First-principles data

r2SCAN+rVV10 predicts that tetragonal TiW2CrN2 (P4mm, tetragonal) has a near-Fermi-level density of states (DOS, window half-width ≈ 0.2 eV) of 0.333 states/eV per atom.

AM05 gives tetragonal Ta2Ru3Al (P4/mmm, tetragonal) a near-Fermi-level density of states (DOS, window half-width ≈ 0.2 eV) of 0.800 states/eV per atom.

r²SCAN gives the (010) surface of RbO2 (C2/c) (9.0 Å film) a near-Fermi-level density of states (DOS, window half-width ≈ 0.2 eV) of 1.701 states/eV per atom.

GGA-PBEsol gives a (10-11)-oriented film of AuAg4 (thickness ≈ 10 Å, indexed as {733} in the underlying cubic cell, Li substituted for the outermost Ag) a near-Fermi-level density of states (DOS, window half-width ≈ 0.2 eV) of 0.255 states/eV per atom.

r2SCAN+D3(BJ)+SOC gives a (010) slab of orthorhombic ordered W0.5Mo0.5Ge0.5Si1.5 (Cmcm, orthorhombic) (film thickness 7.9 Å) a near-Fermi-level density of states (DOS, window half-width ≈ 0.2 eV) of 0.395 states/eV per atom.

HSE gives a (100) slab of tetragonal Y2Pd2Au (P4/mbm, tetragonal) (film thickness 11.1 Å) (remark: doubtful) a near-Fermi-level density of states (DOS, window half-width ≈ 0.2 eV) of 0.368 states/eV per atom.

HSE gives monoclinic NiV2S4 (C2/m, monoclinic) a near-Fermi-level density of states (DOS, window half-width ≈ 0.2 eV) of 0.343 states/eV per atom.

HSE gives a (010) slab of monoclinic CoCu4Al5 (C2/m, monoclinic) (film thickness 8.0 Å) (remark: doubtful) a near-Fermi-level density of states (DOS, window half-width ≈ 0.2 eV) of 0.341 states/eV per atom.

HSE12s+SOC gives a (101) slab of tetragonal NbRh (P4/mmm, tetragonal) (film thickness 4.6 Å) (remark: doubtful: the cells may differ in a second way, such as a distortion that only some of them made, so their differences needn't come from the stated change) a near-Fermi-level density of states (DOS, window half-width ≈ 0.2 eV) of 1.016 states/eV per atom.

DFT-LDA gives an isolated sheet of monoclinic TiSTe (P2/m, monoclinic) (2 monolayers) a near-Fermi-level density of states (DOS, window half-width ≈ 0.2 eV) of 0.311 states/eV per atom.

GGA-PBEsol gives tetragonal Ti3MoRh2 (P4/mmm, tetragonal) a near-Fermi-level density of states (DOS, window half-width ≈ 0.2 eV) of 0.707 states/eV per atom, a G_Hill of 59.80 GPa, a modulus of elasticity (Hill average) of 163.2 GPa, a second-order elastic constant C11 of 276.5 GPa, a second-order elastic constant C12 of 195.7 GPa and a second-order elastic constant C13 of 130.8 GPa.

OFR2 predicts that a (110) slab of cubic ZrCoNiZn (F-43m, cubic) (film thickness 8.5 Å) has a near-Fermi-level density of states (DOS, window half-width ≈ 0.2 eV) of 0.707 states/eV per atom.

GGA-PBEsol gives a (001)-oriented film of Sc4TiSb5 (thickness ≈ 14 Å, indexed as {100} in the underlying cubic cell) a near-Fermi-level density of states (DOS, window half-width ≈ 0.2 eV) of 0.367 states/eV per atom.

HSE predicts that a (110) slab of tetragonal ordered Mg0.8Zn0.2In (P4/mmm, tetragonal) (film thickness 4.5 Å) (remark: doubtful) has a near-Fermi-level density of states (DOS, window half-width ≈ 0.2 eV) of 0.431 states/eV per atom.

r²SCAN gives a (110) slab of monoclinic ordered In0.5Ga0.5Bi (C2/m, monoclinic) (film thickness 4.3 Å) a near-Fermi-level density of states (DOS, window half-width ≈ 0.2 eV) of 0.258 states/eV per atom.

MS-PBEl predicts that a (110) slab of cubic NiSbTe (P213, cubic) (film thickness 8.9 Å) has a near-Fermi-level density of states (DOS, window half-width ≈ 0.2 eV) of 0.455 states/eV per atom.